Task: estimate the r2SCAN shifted to the HSE06 gap result for hexagonal Na6WN4 (P6_3mc, No. 186).
Answer: real part of the refractive index at 589 nm with the electric field perpendicular to c 2.15 and refractive index for 589 nm light polarised parallel to the c-axis 2.10

Q: What does r2SCAN meta-GGA give for tetragonal Ca8Sb4H2O (I4/mmm, No. 139)?
A: The formation energy from the elements is -1.43 eV/atom.

Task: estimate the r2SCAN+rVV10 result for ZrNbTe4 (C2/m).
Answer: avg. Bader charge (Zr) 1.67 e, avg. Bader charge (Nb) 1.28 e and avg. Bader charge (Te) -0.74 e

Q: What does r2SCAN meta-GGA give for tetragonal Ti2Fe3Al (P4/mmm, No. 123)?
A: The 3d-projected local density of states at the Fermi level per eV per titanium atom is 0.31, the 3d-projected local density of states at the Fermi level per eV per iron atom is 0.93 and the 3p-projected local density of states at the Fermi level per eV per aluminum atom is 0.24.

Q: What does r2SCAN meta-GGA give for tetragonal In6SnBi (P4/mmm, No. 123)?
A: The interband ε_2 at 0.5 eV is 136, the interband ε_2 at 0.75 eV is 87, the interband ε_2 at 1 eV is 60, the interband ε_2 at 1.25 eV is 42, the interband ε_2 at 1.5 eV is 40 and the interband ε_2 at 2 eV is 23.

Task: estimate the r2SCAN meta-GGA result for tetragonal Sc3SnO (P4/mbm, No. 127).
Answer: interband ε_2 at 0.5 eV 55, interband ε_2 at 0.75 eV 39, interband ε_2 at 1 eV 26, interband ε_2 at 1.25 eV 22, interband ε_2 at 1.5 eV 16 and interband ε_2 at 2 eV 9.8

Task: estimate the r2SCAN meta-GGA result for Ir-193 Moessbauer spectrometry of hexagonal Ti6IrAs2 (P-62m, No. 189).
Answer: Ir Mössbauer isomer shift with respect to iridium metal 3.04 mm/s

Task: estimate the r2SCAN meta-GGA result for orthorhombic Mo2PdPt3 (Pmm2, No. 25).
Answer: molybdenum 4d occupation number per atom 5.1, DOS-weighted average of E − E_F over occupied Mo 4d states -3.04 eV, palladium 4d occupation number per atom 9.2, DOS-weighted average of E − E_F over occupied Pd 4d states -3.64 eV, platinum 5d occupation number per atom 8.8 and DOS-weighted average of E − E_F over occupied Pt 5d states -4.08 eV

Q: What does r2SCAN meta-GGA give for tetragonal Mn3Pt12Sn (P4/mmm, No. 123)?
A: The density of electronic states at ε_F is 0.70 per eV per atom.

Task: estimate the r2SCAN+U result for monoclinic Na3UO4 (P2/c, No. 13).
Answer: average atomic basin volume of sodium from Bader analysis 8.4 Å^3, average atomic basin volume of uranium from Bader analysis 15.8 Å^3 and average atomic basin volume of oxygen from Bader analysis 17.0 Å^3

Q: What does r2SCAN meta-GGA give for orthorhombic WCr2Pt8 (Immm, No. 71)?
A: The formation energy from the elements is -0.28 eV/atom.

Task: estimate the r2SCAN meta-GGA result for Zr2IrGa (P21/m).
Answer: ρλ figure of merit along the worst transport axis 34.3 ×10⁻¹⁶ Ω m²

Task: estimate the r2SCAN meta-GGA result for hexagonal Y10Ga3Si3 (P-62m, No. 189).
Answer: density of electronic states at ε_F 0.45 per eV per atom

Task: estimate the r2SCAN meta-GGA result for ScHf3Ti2 (P-62m).
Answer: abs(C_Q) for Hf 974 MHz, highest ν_NQR(Hf) 203 MHz, principal EFG component V_zz at the Ti site 0.29 ×10²¹ V/m², EFG asymmetry parameter η at the Ti site 0.00, abs(C_Q) for Ti 1.73 MHz and highest ν_NQR(Ti) 0.370 MHz

Task: estimate the r2SCAN meta-GGA result for ZrTa6Sn6 (P6/mmm).
Answer: G 87.2 GPa, Young's modulus E 213 GPa, Poisson's ratio σ 0.22, density 11.6 g cm⁻³, bulk modulus under hydrostatic loading 127 GPa and elastic anisotropy (universal index) 0.11

Q: What does r2SCAN meta-GGA give for tetragonal CaAg2ZrF8 (I-4, No. 82)?
A: The principal EFG component V_zz at the Ca site is 0.81 ×10²¹ V/m², the EFG asymmetry parameter η at the Ca site is 0.00, the abs(C_Q) for Ca is 0.794 MHz, the highest ν_NQR(Ca) is 0.170 MHz, the principal EFG component V_zz at the Zr site is -3.82 ×10²¹ V/m² and the EFG asymmetry parameter η at the Zr site is 0.00.